{"compound": "orthorhombic ordered PbGe0.5Si2.5", "space_group": "Cmm2", "system": "+1.6% uniaxial strain along [001]", "method": "PBE", "longest Ge bond length in the first coordination shell [angstrom]": 2.705, "mean strain normal to the load axis [%]": -0.456}
{"compound": "monoclinic ordered Ge1.5Si1.5N4", "space_group": "C2", "system": "+3.6% uniaxial strain along [100]", "method": "PBE", "longest Ge bond length in the first coordination shell [angstrom]": 1.890, "mean strain normal to the load axis [%]": -0.831}
{"compound": "orthorhombic ordered Sn0.5Ge0.5Te", "space_group": "Pmn21", "system": "at 3 GPa", "method": "rev-vdW-DF2", "longest Ge bond length in the first coordination shell [angstrom]": 2.811, "(V − V_0)/V_0 [%]": -8.355}
{"compound": "monoclinic Sn2HfGeSi2N8", "space_group": "Pm", "system": "-1.6% biaxial strain in the (001) plane", "method": "LDA", "longest Ge bond length in the first coordination shell [angstrom]": 1.912, "out-of-plane strain ε_⊥ for the (001) orientation [%]": 1.133}
{"compound": "orthorhombic ordered GeS0.5Se0.5", "space_group": "Pmn21", "system": "-3% biaxial strain in the (010) plane", "method": "rev-vdW-DF2", "longest Ge bond length in the first coordination shell [angstrom]": 2.623, "out-of-plane strain ε_⊥ for the (010) orientation [%]": 0.945}
{"compound": "monoclinic ordered RuGe0.5Si0.5", "space_group": "P21", "system": "-1% biaxial strain in the (001) plane", "method": "PBEsol", "longest Ge bond length in the first coordination shell [angstrom]": 3.001, "out-of-plane strain ε_⊥ for the (001) orientation [%]": 1.195}
{"compound": "SnGe4SiN8", "space_group": "Pm", "system": "-1.6% uniaxial strain along [100]", "method": "PBEsol", "longest Ge bond length in the first coordination shell [angstrom]": 1.893, "mean strain normal to the load axis [%]": 0.421}
{"compound": "GeSi3C3Sn", "space_group": "Pm", "system": "-2.4% biaxial strain in the (010) plane", "method": "LDA", "longest Ge bond length in the first coordination shell [angstrom]": 2.273, "out-of-plane strain ε_⊥ for the (010) orientation [%]": 1.697}
{"compound": "orthorhombic ordered Zr0.5Ti4.5Ge3", "space_group": "Amm2", "system": "at 9 GPa", "method": "r2SCAN", "longest Ge bond length in the first coordination shell [angstrom]": 3.024, "(V − V_0)/V_0 [%]": -5.610}
{"compound": "GeS2", "space_group": "Ibam", "system": "-1.2% biaxial strain in the (001) plane", "method": "r²SCAN+D3(BJ)", "longest Ge bond length in the first coordination shell [angstrom]": 2.226, "out-of-plane strain ε_⊥ for the (001) orientation [%]": 0.036}
{"compound": "monoclinic SnSi3CGe3", "space_group": "Cm", "system": "-2.25% biaxial strain in the (001) plane", "method": "PBE", "longest Ge bond length in the first coordination shell [angstrom]": 2.644, "out-of-plane strain ε_⊥ for the (001) orientation [%]": 1.798}
{"compound": "Ca2Mg2HfScGe4", "space_group": "Amm2", "method": "PBEsol", "longest Ge bond length in the first coordination shell [angstrom]": 3.030}